{"compound": "wz-GaN with a cation-site La concentration of 33.3%", "system": "(0001)-oriented film at -1% biaxial strain, single Ga₃₂La₁₆N₄₈ special quasirandom structure", "method": "DFT (PBEsol)", "remark": "not checked against measurements", "static permittivity perpendicular to c (at fixed strain)": 18.72, "static permittivity along c (at fixed strain)": 20.67}
{"compound": "wz-Al₀.₇₅Sc₀.₂₅N with a cation-site La concentration of 16.7%", "system": "(0001)-oriented film at +2% biaxial strain, single Al₂₈Sc₁₂La₈N₄₈ special quasirandom structure", "method": "DFT-LDA", "remark": "not checked against measurements", "static permittivity perpendicular to c (at fixed strain)": 13.60, "static permittivity along c (at fixed strain)": 18.15}
{"compound": "Ca and Ti co-doped wurtzite AlN (16.7% and 16.7% of cation sites, respectively)", "system": "zero external stress, random alloy modelled by one Al₃₂Ca₈Ti₈N₄₈ SQS", "method": "DFT-LDA", "static permittivity perpendicular to c (at fixed strain)": 10.64, "static permittivity along c (at fixed strain)": 13.16}
{"compound": "wurtzite AlN with Ga on 50% of the cation sites", "system": "stress-free, one quasi-random Al24Ga24N48 cell", "method": "DFT-LDA", "static permittivity perpendicular to c (at fixed strain)": 8.85, "static permittivity along c (at fixed strain)": 9.99}
{"compound": "Li and Si co-doped wurtzite GaN (12.5% and 25% of cation sites, respectively)", "system": "zero external stress, random alloy modelled by one Ga₃₀Si₁₂Li₆N₄₈ SQS", "method": "r2SCAN+rVV10", "remark": "not checked against measurements", "static permittivity perpendicular to c (at fixed strain)": 9.54, "static permittivity along c (at fixed strain)": 10.48}
{"compound": "wz-AlN with a cation-site In concentration of 16.7%", "system": "(0001)-oriented film at -2% biaxial strain, single Al₄₀In₈N₄₈ special quasirandom structure", "method": "DFT (PBEsol)", "remark": "not checked against measurements", "static permittivity perpendicular to c (at fixed strain)": 8.62, "static permittivity along c (at fixed strain)": 10.03}
{"compound": "Mg and Ge co-doped wurtzite GaN (8.33% and 8.33% of cation sites, respectively)", "system": "zero external stress, random alloy modelled by one Ga₄₀Mg₄Ge₄N₄₈ SQS", "method": "HSE06 hybrid DFT", "remark": "not checked against measurements", "static permittivity perpendicular to c (at fixed strain)": 9.34, "static permittivity along c (at fixed strain)": 10.40}
{"compound": "Li and P co-doped wurtzite AlN (12.5% and 12.5% of cation sites, respectively)", "system": "zero external stress, random alloy modelled by one Al₃₆Li₆P₆N₄₈ SQS", "method": "DFT-LDA", "static permittivity perpendicular to c (at fixed strain)": 9.83, "static permittivity along c (at fixed strain)": 11.75}
{"compound": "wz-AlN with a cation-site In concentration of 33.3%", "system": "(0001)-oriented film at 0% biaxial strain, single Al₃₂In₁₆N₄₈ special quasirandom structure", "method": "DFT (PBEsol)", "remark": "not checked against measurements", "static permittivity perpendicular to c (at fixed strain)": 9.70, "static permittivity along c (at fixed strain)": 11.14}
{"compound": "wurtzite GaN with Yb on 4.17% of the cation sites", "system": "stress-free, one quasi-random Ga46Yb2N48 cell", "method": "DFT (PBEsol)", "remark": "not checked against measurements", "static permittivity perpendicular to c (at fixed strain)": 10.29, "static permittivity along c (at fixed strain)": 11.45}
{"compound": "wurtzite Al₀.₆₇Sc₀.₃₃N doped with Ca on 6.25% of cation sites and charge-compensated by vacancies on 2.08% of the N sites", "system": "zero external stress, random alloy modelled by one Al₂₉Sc₁₆Ca₃N₄₇ SQS", "method": "HSE06 hybrid DFT", "static permittivity perpendicular to c (at fixed strain)": 9.84, "static permittivity along c (at fixed strain)": 13.87}
{"compound": "Ca and Nb co-doped wurtzite GaN (16.7% and 8.33% of cation sites, respectively)", "system": "zero external stress, random alloy modelled by one Ga₃₆Ca₈Nb₄N₄₈ SQS", "method": "r2SCAN+rVV10", "remark": "not checked against measurements", "static permittivity perpendicular to c (at fixed strain)": 11.37, "static permittivity along c (at fixed strain)": 12.83}
{"compound": "wz-Al₀.₇₅Sc₀.₂₅N with a cation-site La concentration of 8.33%", "system": "(0001)-oriented film at +1% biaxial strain, single Al₃₂Sc₁₂La₄N₄₈ special quasirandom structure", "method": "DFT (PBEsol)", "remark": "not checked against measurements", "static permittivity perpendicular to c (at fixed strain)": 11.56, "static permittivity along c (at fixed strain)": 16.47}
{"compound": "Mg and Si co-doped wurtzite GaN (16.7% and 16.7% of cation sites, respectively)", "system": "(0001)-oriented film at 0% biaxial strain, single Ga₃₂Mg₈Si₈N₄₈ special quasirandom structure", "method": "r2SCAN+rVV10", "remark": "not checked against measurements", "static permittivity perpendicular to c (at fixed strain)": 9.47, "static permittivity along c (at fixed strain)": 10.46}
{"compound": "wurtzite Al₀.₆₇Sc₀.₃₃N doped with Mg on 6.25% of cation sites and charge-compensated by vacancies on 2.08% of the N sites", "system": "zero external stress, random alloy modelled by one Al₂₉Sc₁₆Mg₃N₄₇ SQS", "method": "r2SCAN+rVV10", "static permittivity perpendicular to c (at fixed strain)": 9.58, "static permittivity along c (at fixed strain)": 13.40}
{"compound": "Y-substituted wurtzite AlN (25% of all cation sites) with substitution limited to every second c-plane cation layer", "system": "Al₃₆Y₁₂N₄₈ cell at its equilibrium lattice parameters", "method": "DFT (PBEsol)", "static permittivity perpendicular to c (at fixed strain)": 10.74, "static permittivity along c (at fixed strain)": 11.27}